Calculated properties

AuCu2Sn3 [P-3m1], neutral Au interstitial, 36-atom cell
functional: HSE06
density of states within about 0.4 eV of the Fermi level: 0.255 states/eV per atom

Mn2 Ni9 Sb1 [P4/mmm, No. 123]
functional: BEEF-vdW
density of states within about 0.4 eV of the Fermi level: 0.904 states/eV per atom
spin polarisation near the Fermi level: -0.71 %
largest spin moment on one atom: 3.274 μB

Al2 C2 Cr1 Hf3 [P3m1, No. 156], N on the C site (NC) (next to 3 Cr and 3 Hf), sublattice concentration 1/8
functional: r2SCAN
density of states within about 0.4 eV of the Fermi level: 0.321 states/eV per atom
spin polarisation near the Fermi level: 7.90 %
net spin moment of the cell: 7.947 μB
largest spin moment on one atom: 2.150 μB

Ba2 O6 Pb1 Sc1 [Fm-3m, No. 225], neutral Ba vacancy (VBa), 30-atom simulation cell
functional: HSE06
density of states within about 0.4 eV of the Fermi level: 0.736 states/eV per atom

Co3 Fe4 Ni1 [Pmmm, No. 47]
functional: PBEsol
density of states within about 0.4 eV of the Fermi level: 1.014 states/eV per atom
spin polarisation near the Fermi level: -68.62 %
largest spin moment on one atom: 2.697 μB

Ag1 La4 Mg3 [P4/mmm, No. 123], Hg on the Ag site (HgAg), sublattice concentration 1/4
functional: OFR2
density of states within about 0.4 eV of the Fermi level: 1.073 states/eV per atom

Ge1 La2 Ni4 Sb3 [P-4m2, No. 115], Bi on the Sb site (BiSb) (4-fold site), sublattice concentration 1/12
functional: r2SCAN+rVV10
density of states within about 0.4 eV of the Fermi level: 0.513 states/eV per atom

Bi3 Ga3 Y10 [P-62m, No. 189], Zr on the Y site (ZrY) (next to 3 Bi, 2 Ga and 10 Y), sublattice concentration 1/20
functional: PBEsol
density of states within about 0.4 eV of the Fermi level: 0.792 states/eV per atom

Ga1 La2 Pt1 [P21/m, No. 11], neutral N interstitial defect (N_i), 32-atom simulation cell
functional: optB88-vdW
density of states within about 0.4 eV of the Fermi level: 0.886 states/eV per atom

D03 Fe3Al, neutral H interstitial defect (H_i), 32-atom simulation cell
functional: r2SCAN+rVV10
density of states within about 0.4 eV of the Fermi level: 0.725 states/eV per atom
spin polarisation near the Fermi level: -53.57 %
net spin moment of the cell: 58.77 μB
largest spin moment on one atom: 2.685 μB

Au5 Pt4 [I4/mmm, No. 139]
functional: r2SCAN+rVV10+SOC
density of states within about 0.4 eV of the Fermi level: 0.679 states/eV per atom

Ge7 Sn5 [P3, No. 143], Bi on the Sn site (BiSn) (next to 1 Ge and 3 Sn), sublattice concentration 1/15
functional: LDA
density of states within about 0.4 eV of the Fermi level: 0.194 states/eV per atom

Mg1 Pd1 Ti1 [P4/nmm, No. 129], neutral Mg vacancy (VMg), 54-atom simulation cell
functional: AM05
density of states within about 0.4 eV of the Fermi level: 0.598 states/eV per atom

A15 V3Au, Sb on the Au site (Sb_Au), 12.5% Sb doping
functional: r2SCAN+D3(BJ)-ATM
density of states within about 0.4 eV of the Fermi level: 1.235 states/eV per atom

Cu1 Pb1 Te2 [P4/nmm, No. 129]
functional: PBEsol
density of states within about 0.4 eV of the Fermi level: 0.254 states/eV per atom

Ti3Ir2Pd [P4/mmm], neutral Pd-on-Ir antisite, 24-atom cell
functional: SCAN
density of states within about 0.4 eV of the Fermi level: 0.957 states/eV per atom

Ca3 Cu3 Zn8 [C2/m, No. 12], neutral Zn vacancy (VZn) (5-fold site), 28-atom simulation cell
functional: HSE12s
density of states within about 0.4 eV of the Fermi level: 0.369 states/eV per atom

Ag1 Cu4 Dy1 [F-43m, No. 216]
functional: PBEsol+U
remark: doubtful
density of states within about 0.4 eV of the Fermi level: 0.998 states/eV per atom
spin polarisation near the Fermi level: -52.23 %

As1 In2 Sb1 [P4/nmm, No. 129]
functional: HISS
density of states within about 0.4 eV of the Fermi level: 0.304 states/eV per atom

YScB4 [P6/mmm], neutral C interstitial, 24-atom cell
functional: rev-vdW-DF2
density of states within about 0.4 eV of the Fermi level: 0.289 states/eV per atom

monoclinic Pt3Si, Au on the Pt site (AuPt) (site 1 of 3), sublattice concentration 1/24
functional: LDA
density of states within about 0.4 eV of the Fermi level: 0.322 states/eV per atom

MAX-phase Mo2GaC, Ru on the Mo site (RuMo), sublattice concentration 1/16
functional: HSE06
density of states within about 0.4 eV of the Fermi level: 0.422 states/eV per atom

Mo1 Nb1 S2 Se2 [P-6m2, No. 187], W on the Mo site (WMo), sublattice concentration 1/4
functional: rev-vdW-DF2
density of states within about 0.4 eV of the Fermi level: 0.500 states/eV per atom

Sc6Te3SeS2 [C2/m]
functional: r2SCAN+SOC
density of states within about 0.4 eV of the Fermi level: 0.469 states/eV per atom

In2 Ti5 [C2/m, No. 12], neutral Ti vacancy (VTi) (site 2 of 3), 28-atom simulation cell
functional: HSE06
density of states within about 0.4 eV of the Fermi level: 0.719 states/eV per atom

Mn3FeAl2B4 [Cm]
functional: PBEsol
density of states within about 0.4 eV of the Fermi level: 0.540 states/eV per atom
spin polarisation near the Fermi level: 17.12 %
largest spin moment on one atom: 1.169 μB
energy of mixing from Mn2AlB2 and Fe2AlB2 in the Cmmm structure: 3.257 meV/atom

Bi1 Hf2 Sb1 Ti2 [I4mm, No. 107], Ga on the Sb site (GaSb), sublattice concentration 1/5
functional: r2SCAN
density of states within about 0.4 eV of the Fermi level: 0.656 states/eV per atom

Al1 Mg1 Pt2 [I4/mmm, No. 139], In on the Mg site (InMg), sublattice concentration 1/8
functional: HSE06
density of states within about 0.4 eV of the Fermi level: 0.242 states/eV per atom

Co1 Ni9 Pt2 [P4/mmm, No. 123], Mn on the Pt site (MnPt), sublattice concentration 1/8
functional: r2SCAN
density of states within about 0.4 eV of the Fermi level: 1.002 states/eV per atom
spin polarisation near the Fermi level: -69.56 %
net spin moment of the cell: 42.2 μB
largest spin moment on one atom: 3.748 μB

Au2 In2 Sb1 Sn1 [P-4m2, No. 115]
functional: r2SCAN+SOC
density of states within about 0.4 eV of the Fermi level: 0.371 states/eV per atom

As3 In4 N1 [Amm2, No. 38], S on the As site (SAs) (site 1 of 2), sublattice concentration 1/12
functional: WC
density of states within about 0.4 eV of the Fermi level: 0.134 states/eV per atom

C24 Mo13 Si2 Ti13 [P1, No. 1], two widely spaced dopants
functional: PBEsol
remark: doubtful: the cells may differ in a second way, such as a distortion that only some of them made, so their differences needn't come from the stated change
density of states within about 0.4 eV of the Fermi level: 0.132 states/eV per atom